{"formula": "K2AuSb", "sg": "Cmcm", "case": "neutral K interstitial, 32-atom cell", "xc": "N12", "computed widest gap near the Fermi level [eV]": 0.993, "computed gap between filled and empty levels [eV]": 0.000}
{"formula": "Cd2Zn6S5Te3", "sg": "P3m1", "xc": "B3LYP", "computed widest gap near the Fermi level [eV]": 0.821, "computed gap between filled and empty levels [eV]": 0.821}
{"formula": "breyite (CaSiO3)", "sg": "P-1", "case": "Na-on-Ca substitution (site 3 of 3), 1 in 6", "xc": "BLYP", "computed widest gap near the Fermi level [eV]": 4.840, "computed gap between filled and empty levels [eV]": 0.082}
{"formula": "Cd5Zn5S8Te2", "sg": "P1", "case": "Tl substituting for Cd (site 5 of 5), 1 in 10", "xc": "HSE06", "remark": "doubtful: the run may have ended in a false, metastable or unconverged electronic or spin state", "computed widest gap near the Fermi level [eV]": 0.792, "computed gap between filled and empty levels [eV]": 0.000, "net spin moment of the cell [μB]": 0.000, "largest spin moment on one atom [μB]": 0.000}
{"formula": "MgCd3Sn2O6", "sg": "Pm", "xc": "BLYP+D3", "computed widest gap near the Fermi level [eV]": 0.630, "computed gap between filled and empty levels [eV]": 0.630}
{"formula": "Ca5ZnO6", "sg": "C2/m", "case": "Ga-on-Zn substitution, 1 in 4", "xc": "SOGGA", "computed widest gap near the Fermi level [eV]": 2.259, "computed gap between filled and empty levels [eV]": 0.068}
{"formula": "NaCuClI", "sg": "P3m1", "xc": "HSE06", "computed widest gap near the Fermi level [eV]": 3.031, "computed gap between filled and empty levels [eV]": 3.031}
{"formula": "BiSeBr", "case": "As-on-Se substitution in a sheet, 1 in 12", "xc": "HSE06", "computed widest gap near the Fermi level [eV]": 1.371, "computed gap between filled and empty levels [eV]": 0.738, "net spin moment of the cell [μB]": 1, "largest spin moment on one atom [μB]": 0.274}
{"formula": "Na2ZnSn2S6", "sg": "Fdd2", "case": "In substituting for Sn, 1 in 8", "experimental value": "undoped Na2ZnSn2S6 (orthorhombic, Fdd2): band gap = 2.71 eV", "xc": "r2SCAN", "computed widest gap near the Fermi level [eV]": 1.677, "computed gap between filled and empty levels [eV]": 0.155}
{"formula": "wurtz-stannite Ag2CdSnS4", "case": "Li-on-Ag substitution, 1 in 8", "xc": "HSE06", "computed widest gap near the Fermi level [eV]": 1.599, "computed gap between filled and empty levels [eV]": 1.599}
{"formula": "Zr2TiSe6", "case": "2D sheet", "xc": "HSE06", "computed widest gap near the Fermi level [eV]": 0.911, "computed gap between filled and empty levels [eV]": 0.911}
{"formula": "Se2Cl", "sg": "C2/m", "case": "P-on-Se substitution (3-fold site), 1 in 24", "xc": "HSE06+D3(BJ)", "computed widest gap near the Fermi level [eV]": 1.231, "computed gap between filled and empty levels [eV]": 0.000}
{"formula": "La2Zr2O7", "sg": "Fd-3m", "case": "Au-on-Zr substitution, 1 in 8", "xc": "DD-r2SCANH", "remark": "doubtful", "computed widest gap near the Fermi level [eV]": 2.525}
{"formula": "KMo2O2Cl7", "sg": "C2/c", "xc": "r2SCAN", "computed widest gap near the Fermi level [eV]": 1.516, "computed gap between filled and empty levels [eV]": 1.516}
{"formula": "Tl2ZrBr6", "sg": "C2/m", "case": "Pb substituting for Tl, 1 in 8", "xc": "MS1", "computed widest gap near the Fermi level [eV]": 2.693, "computed gap between filled and empty levels [eV]": 0.166}
{"formula": "Na2MgAlF7", "sg": "Imma", "case": "Cl-on-F substitution (next to 1 Al), 1 in 28", "xc": "r2SCAN", "computed widest gap near the Fermi level [eV]": 6.649, "computed gap between filled and empty levels [eV]": 6.649}